Simulation summary

PBEsol on HSE06 geometries run on amorphous Al2O3 on amorphous InGa3Zn2O8, Ga vacancy with added 2 H (charge -1; 2.4 Å into the amorphous InGa3Zn2O8 from the interface; nearest its centre are H at 1.2 Å, H at 1.3 Å and O at 1.6 Å) in a stack (remark: atoms' shifts narrowly missed their lab check; one small model of the interface; includes a wider rearrangement of the stack) finished: initial-state O 1s binding-energy shift caused by the defect (one atom 2.8 Å from the defect's centre) = -1.15 eV, initial-state Zn 2p binding-energy shift caused by the defect (one atom 3.1 Å from the defect's centre) = -0.02 eV, initial-state In 3d binding-energy shift caused by the defect (one atom 3.3 Å from the defect's centre) = 0.02 eV, initial-state Ga 2p binding-energy shift caused by the defect (one atom 3.4 Å from the defect's centre) = -0.16 eV, initial-state O 1s binding-energy shift caused by the defect (one atom 3.5 Å from the defect's centre) = -0.21 eV, initial-state Al 2p binding-energy shift caused by the defect (one atom 3.5 Å from the defect's centre) = -0.35 eV
r²SCAN+rVV10 run on wurtzite AlN doped with 4.17% B on the cation sites, (0001) film, biaxial strain ε = -1%, one quasi-random cation arrangement in an Al46B2N48 cell finished: volume per cation site = 20.03 Å³, c/a ratio = 1.628, mean internal parameter u = 0.3788, mean in-plane stress (positive if tensile) = -5.2 GPa
DFT (LDA) run on halite-type GaN with yttrium replacing 16.7% of the host cations, stress-free, Ga40Y8N48 SQS supercell, one configuration (remark: the same calculation in HSE06 missed its lab check) finished: computed band gap (counting any defect levels) = 1.54 eV
scalar-relativistic Hartree-Fock run on isolated Xe⁰–Hf⁰ atom pair, lowest electronic state found, classical scattering, repulsive part of the potential, vs. center-of-mass energy (remark: not checked against measurements) finished: momentum-transfer cross section (at 100 eV) = 6.19 Å², momentum-transfer cross section (at 300 eV) = 3.83 Å², momentum-transfer cross section (at 1000 eV) = 2.12 Å², momentum-transfer cross section (at 3000 eV) = 1.19 Å²
r²SCAN on r²SCAN+rVV10 geometries run on OSG (SiCOH) with one methyl group per Si atom (modeled as Si22C22O33H66), reaction Si-O + HBr → Si-Br + H-O of one molecule with one Si-O bond, typical-bond average, N = 3 (remark: the same calculation in r2SCAN+rVV10 missed its lab check on reaction energies; the glass is a bond-switching model) finished: reaction energy (from the free gas and the empty glass, negative if favourable) = 0.73 eV
scalar-relativistic CCSD(T) run on an isolated pair of neutral Os and Pt atoms, lowest electronic state found, relative to the separate atoms (remark: not checked against measurements; lacks spin-orbit coupling, which matters here) finished: interaction energy (1.1 Å apart) = 190.2 eV, interaction energy (1.2 Å apart) = 116.0 eV, interaction energy (1.3 Å apart) = 70.22 eV, interaction energy (1.4 Å apart) = 41.93 eV, interaction energy (1.5 Å apart) = 24.44 eV, interaction energy (1.6 Å apart) = 13.65 eV
DFT-PBEsol run on tetragonal P42/nmc Hf0.5Zr0.5O2 with Ga substituting 6.25% of the cation sites and charge-compensating vacancies on 1.56% of the O sites, coherent with the (111) plane of the polar phase at -3% biaxial strain, in its own most stable orientation, one SQS supercell (Hf15Zr15Ga2O63) (remark: the same calculation in r2SCAN+rVV10 missed its lab check; the tetragonal cell is distorted, and is tetragonal only on average) finished: mean static permittivity (at fixed strain) = 25.7, static permittivity normal to the film (at fixed strain, with its fourfold axis at about 55° to the film's normal) = 25.8, lowest principal static permittivity (at fixed strain) = 17.6, middle principal static permittivity (at fixed strain) = 29.2, highest principal static permittivity (at fixed strain) = 30.3
r²SCAN+rVV10 run on a-SiBCN containing 8 at.% H (Si28B24N54C8H10 cell), reaction Si-N + H2O → Si-OH + H-N of one molecule with one Si-N bond, at one 1.86 Å bond picked for a low transition state, with the attacked Si bonded to 3 N and 1 C, and the leaving N to 3 Si at angles of 107° and 119° to the bond, at the transition state (remark: the glass is a bond-switching model) finished: imaginary wavenumber with the rest of the glass held still = 1058 cm-1, distance from the attacked Si to the leaving N = 2.09 Å, distance from the attacked Si to the molecule's O = 1.86 Å, distance from the molecule's O to the transferred H = 1.17 Å, distance from the leaving N to the transferred H = 1.36 Å
a collision-limit estimate on CCSD(T)//PBE0-D3(BJ) run on gas-phase reaction SnCl3(NiPr2) → SnCl3 + NiPr2 (remark: not checked against measurements) finished: log10 of an upper bound on the high-pressure rate constant in s⁻¹ (200 °C) = -8.3, log10 of an upper bound on the high-pressure rate constant in s⁻¹ (300 °C) = -3.4, log10 of an upper bound on the high-pressure rate constant in s⁻¹ (400 °C) = 0.1
HSE06 ΔSCF on r²SCAN+rVV10 geometries run on amorphous InGaZnO4 with 6.9 OH per nm², Ta atom (in Cl4Ta; bonded to 4 Cl, and to 2 O of the surface) of reacted TaCl5 (split into Cl4Ta (on In and O) and Cl (on Ga)), coverage 0.86 per nm² (remark: not checked against measurements; one small patch, and a learned potential made the glass; the surface is metastable, as it has a lower form; other products may be lower; less sure for a transition metal in a compound) finished: core-level Ta 4f7/2 binding-energy shift (relative to Ta bonded to 5 Cl in gaseous TaCl5) = -2.40 eV
PBEsol on rescaled r²SCAN geometries run on RhAl (rhodium aluminide) (Pm-3m), N_i, a further low-energy site, N surrounded by 2 Al and 4 Rh, offset 1.49 Å from the closest undisplaced Al position (remark: not checked against measurements) finished: relative energy (above r2SCAN's most stable site, which has N next to 2 Rh and 4 Al; without zero-point energy) = 0.09 eV
r²SCAN+rVV10 run on otherwise clean pseudomorphic Si0.75Ge0.25(001)-2×1 on Si (−1.0% in-plane strain), reaction H* + H* → H2(g) (recombinative desorption) at the two atoms of one dimer (Si-H and Ge-H), 2.36 nm² simulation cell (remark: one random arrangement of the alloy; other bonds change too; the surface rearranged as it relaxed) finished: H-H distance at the transition state (a bond that the reaction forms) = 1.04 Å, Si-H distance at the transition state (a bond that the reaction breaks) = 1.63 Å, Ge-H distance at the transition state (a bond that the reaction breaks) = 2.08 Å, lower bound on the transition state's imaginary frequency = 957 cm-1
RPBE at r²SCAN's lattice run on 4H-SiC (P63mc), interstitial C, 4H polytype, charge -2, C1 symmetry, local vibrational mode: the highest of 2, an asymmetric C-C-Si stretch finished: harmonic wavenumber = 1326 cm-1
r²SCAN+rVV10 run on free-standing (100) slab of tetragonal (P42/nmc) Hf0.5Zr0.5O2 with 8 cation layers, indices based on a 3.6 × 3.6 × 5.2 Å unit cell, alternating Hf/Zr layers, 3 NH substituted for O per 37 Å² on each side (remark: not checked against measurements; it may have no barrier to the lower form; sensitive to the arrangement of H; only metastable; the k-mesh can miss a band edge) finished: electron affinity (from the bulk band edge, mean of both faces) = 0.68 eV
r²SCAN+rVV10 run on Ta(110) with 3.3 Cl/nm² on the terrace, etch step *TaCl3 + *Cl → TaCl4(g) (the Ta is an adatom, and takes Cl from the terrace), in-plane supercell area: 1.23 nm2 (remark: not checked against measurements; the open-shell product is less sure) finished: reaction energy (to the separated products) = 5.44 eV, desorption energy of the gaseous product (from its lowest adsorbed form found) = 4.99 eV
ωB97M-V//ωB97X-D3(BJ) run on gas-phase dissociative ionization e⁻ + GeMe3(OiPr) → GeMe3⁺ + OiPr + 2 e⁻ (remark: not checked against measurements) finished: thermochemical threshold energy at 0 K = 10.29 eV